DFT results

With DFT-PBEsol, we obtain for a Ta dopant on a Sn site in GeO₈Si₂Sn [Immm, orthorhombic] (1 in 4) a net spin magnetic moment per cell of 0.924 μB and a maximum site-projected spin moment of 0.580 μB.

With DFT-PBEsol, we obtain for Ag₂Al₅Cu₂Ni(010) surface [Cm, monoclinic] (6.1 Å film) an E_vac − E_F of 4.66 eV.

With RPBE, we obtain for B1 HfN(001) surface (6.8 Å film) a mean density of states in a window of roughly ±0.2 eV centred on E_F of 0.305 states/eV per atom.

Calculations on Sn2GeSeTe2 [P3m1] with PET-MAD-S 1.6 (machine-learned potential) yield a C44 of 26.16 GPa and a Poisson's ratio (Voigt–Reuss–Hill average) of 0.230.

With DFT-PBEsol, we obtain for Al₂Cl₅F [I4/mmm, tetragonal] a ΔH_f of -1.61 eV atom⁻¹.

Calculations on O₄SiTi(001) surface [P2₁, monoclinic] (4.8 Å film) with DFT-PBEsol yield a surface formation energy of 1.25 J m-2.

With PBE+D3, we obtain for In₃SSe₂ [Cm, monoclinic] a calculated VBM–CBM gap of 0.57 eV.

Calculations on a Cl dopant on an O site in antifluorite K₂O (1 in 8) with WC (remark: doubtful) yield a net spin magnetic moment per cell of 0.106 μB and a maximum site-projected spin moment of 0.001 μB.

With AM05, we obtain for MoN₂Nb(112̄0) surface [P6̄m2, hexagonal] (5.9 Å film) a mean density of states in a window of roughly ±0.2 eV centred on E_F of 0.502 states/eV per atom.

Calculations on NaPSn(112̄0) surface [P6₃mc, hexagonal] (3.9 Å film) with DFT-PBE yield an E_vac − E_CBM of 3.09 eV.

Calculations on FeSTe(100) surface [Pmn2₁, orthorhombic] (3.6 Å film) with DFT-PBEsol (remark: doubtful) yield a nearest-neighbor distance averaged over all atoms of 2.219 Å, an extent of the slab's atomic coordinates along the surface normal of 2.544 Å and a shortest nearest-neighbor distance of 2.111 Å.

With DFT-PBE, we obtain for LiC6 [P6/mmm] a mean density of states in a window of roughly ±0.4 eV centred on E_F of 0.165 states/eV per atom.

With DFT (LDA), we obtain for w-BN(112̄0) surface (5.1 Å film) a VBM depth below vacuum of 6.88 eV.

Calculations on ordered In₀.₈Al₀.₂As [R3m, rhombohedral] with DFT-PBEsol yield a ΔH_f of -0.23 eV atom⁻¹.

Calculations on the (0001) surface of α-quartz GeO2 [P3121] (9.6 Å film) with DFT-HSE06 yield an E_vac − E_CBM of 4.48 eV.

With DFT-PBE, we obtain for a neutral Ga vacancy (site 1 of 2) in monoclinic Ga₂S₃ (30-atom cell) a net spin magnetic moment per cell of 1 μB and a maximum site-projected spin moment of 0.183 μB.